transition-state theory on rev-vdW-DF2//r2SCAN+rVV10 predicts that the reaction Ru(dmbd)(CO)3 → Ru(dmbd)(CO)2* + CO* (Ru(dmbd)(CO)3 = tricarbonyl(2,3-dimethylbutadiene)ruthenium) on clean (110) surface of molybdenum (10 Pa gas pressure, 1.12 nm² cell) (remark: this method missed its lab check on sticking probabilities; a lower path may exist) has a log10 of the forward rate constant from the adsorbed state (s⁻¹) at 250 °C of 8.8.

ωB97X-D3(BJ) gives the product complex of the gas-phase abstraction IrF6 + SiH3 → IrF5 + SiH3F (triplet) a length of the Ir–F bond that is cleaved in the reaction of 2.10 Å, an iridium-fluorine bond order from Mayer analysis for the bond that the reaction breaks of 0.29, a distance between the Si and F atoms that become bonded in the reaction of 1.70 Å and a Si-F MBO (bond formed on reaction) of 0.76.

scalar-relativistic LDA gives the S–Co pair (neutral atoms, isolated) (lowest-energy electronic solution found, vs. two non-interacting atoms) (remark: not checked against measurements) an interaction energy at a separation of 1.1 Å of 29.45 eV, an interaction energy at a separation of 1.2 Å of 16.66 eV, an interaction energy at a separation of 1.3 Å of 8.162 eV, an interaction energy at a separation of 1.4 Å of 2.713 eV, an interaction energy at a separation of 1.5 Å of -0.765 eV and an interaction energy at a separation of 1.6 Å of -3.078 eV.

HISS predicts that a vacancy of In in InGaZnO4 in P2/m (with its cations ordered, on the In site with 6 O neighbours at a mean 2.19 Å, net spin 1 μB at charge -2 and 0 μB at charge -3) (remark: this method missed its lab check) has a (2−/3−) CTL above the VBM of 2.06 eV and a (2−/3−) CTL below the CBM of 1.99 eV.